Computed values

r²SCAN gives AlN in the NaCl (B1) structure containing 4.17% calcium and 4.17% tin on the metal sites (relaxed lattice parameters and positions (zero stress), one Al44Ca2Sn2N48 SQS, no configurational averaging) (remark: the same calculation in r2SCAN+rVV10 missed its lab check) an energy referenced to the wurtzite polymorph of 383.2 meV per formula unit. r²SCAN+rVV10 gives (Ca, Ge) co-doped layered hexagonal GaN with 12.5% Ca and 12.5% Ge on the cation sites, layers held flat (relaxed lattice parameters and positions (zero stress), one Ga36Ca6Ge6N48 SQS, no configurational averaging) (remark: not checked against measurements) an energy referenced to the wurtzite polymorph of 398.9 meV per formula unit. LDA gives zinc blende Al0.67Sc0.33N with Zn on 2.08% of the cation sites and Ti on 2.08% of the cation sites (stress-free, one quasi-random Al30Sc16TiZnN48 cell) (remark: not checked against measurements) an energy referenced to the wurtzite polymorph of 108.9 meV per formula unit. GGA-PBEsol gives GaN in the NaCl (B1) structure containing 12.5% lithium and 25% zirconium on the metal sites (relaxed lattice parameters and positions (zero stress), one Ga30Zr12Li6N48 SQS, no configurational averaging) (remark: the same calculation in r2SCAN+rVV10 missed its lab check) an energy referenced to the wurtzite polymorph of 252.3 meV per formula unit. LDA gives zinc blende GaN with Be on 4.17% of the cation sites and Ge on 4.17% of the cation sites (stress-free, one quasi-random Ga44Be2Ge2N48 cell) (remark: not checked against measurements) an energy referenced to the wurtzite polymorph of 16.1 meV per formula unit. LDA gives AlN in the NaCl (B1) structure containing 4.17% indium and 4.17% lutetium on the metal sites (relaxed lattice parameters and positions (zero stress), one Al44In2Lu2N48 SQS, no configurational averaging) (remark: the same calculation in r2SCAN+rVV10 missed its lab check) an energy referenced to the wurtzite polymorph of 250.4 meV per formula unit. LDA gives ZB Al0.67Sc0.33N:Si,C (8.33% of cations replaced by Si, 8.33% of anions by C) (relaxed lattice parameters and positions (zero stress), one Al28Sc16Si4C4N44 SQS, no configurational averaging) (remark: not checked against measurements) an energy referenced to the wurtzite polymorph of 104.7 meV per formula unit. LDA predicts that As-doped layered hexagonal Al0.67Sc0.33N, held flat, with As on 4.17% of anion sites (relaxed lattice parameters and positions (zero stress), one Al32Sc16N46As2 SQS, no configurational averaging) (remark: not checked against measurements) has an energy referenced to the wurtzite polymorph of 98.5 meV per formula unit. r²SCAN+rVV10 predicts that Al0.75Sc0.25N in the NaCl (B1) structure containing 8.33% magnesium and 8.33% titanium on the metal sites (relaxed lattice parameters and positions (zero stress), one Al28Sc12Ti4Mg4N48 SQS, no configurational averaging) (remark: this method missed its lab check) has an energy referenced to the wurtzite polymorph of 53.3 meV per formula unit. r²SCAN predicts that (B, Gd) co-doped layered hexagonal AlN with 4.17% B and 4.17% Gd on the cation sites, layers held flat (relaxed lattice parameters and positions (zero stress), one Al44B2Gd2N48 SQS, no configurational averaging) (remark: not checked against measurements) has an energy referenced to the wurtzite polymorph of 281.6 meV per formula unit. r²SCAN predicts that zb-Zn0.67Mg0.33O with 8.33% S on the anion sublattice (relaxed lattice parameters and positions (zero stress), one Zn32Mg16O44S4 SQS, no configurational averaging) (remark: not checked against measurements) has an energy referenced to the wurtzite polymorph of 26.4 meV per formula unit. r²SCAN+rVV10 predicts that dysprosium-doped GaN, rocksalt phase, doping level 4.17% of cation sites (relaxed lattice parameters and positions (zero stress), one Ga46Dy2N48 SQS, no configurational averaging) (remark: this method missed its lab check) has an energy referenced to the wurtzite polymorph of 825.3 meV per formula unit. r²SCAN gives zinc blende GaN with Sr on 8.33% of the cation sites and Si on 8.33% of the cation sites (stress-free, one quasi-random Ga40Sr4Si4N48 cell) (remark: not checked against measurements) an energy referenced to the wurtzite polymorph of -3.7 meV per formula unit. GGA-PBEsol gives Si-substituted Zn0.67Mg0.33O in the rocksalt structure (cation-site occupancy: 4.17% Si, 4.17% compensating vacancies) (relaxed lattice parameters and positions (zero stress), one Zn28Mg16Si2O48 SQS, no configurational averaging) (remark: the same calculation in r2SCAN+rVV10 missed its lab check) an energy referenced to the wurtzite polymorph of 26.9 meV per formula unit. r²SCAN+rVV10 gives rock salt AlN with Be on 16.7% of the cation sites and Ge on 16.7% of the cation sites (stress-free, one quasi-random Al32Be8Ge8N48 cell) (remark: this method missed its lab check) an energy referenced to the wurtzite polymorph of 494.2 meV per formula unit. HSE06 on r²SCAN+rVV10 geometries predicts that sphalerite-structure GaN:(Li,Si) with 8.33 at.% Li and 16.7 at.% Si relative to all cations (relaxed lattice parameters and positions (zero stress), one Ga36Si8Li4N48 SQS, no configurational averaging) (remark: not checked against measurements) has an energy referenced to the wurtzite polymorph of 59.4 meV per formula unit.